First-principles data

At the r2SCAN+rVV10 level, an adsorbed V monomer on fully F-capped Si(111) (one F per topmost Si) (remark: may depend on the cell and k-mesh; an idealized termination) shows a d_min(adatom–F) at the saddle point of the lowest-energy hopping path of 2.10 Å, a transition-state height above the clean surface's topmost atom, for the lowest-barrier hop of 0.15 Å and an absolute value of the Hirshfeld-projected spin moment on the adatom, easiest-hop TS of 3.45 μ_B.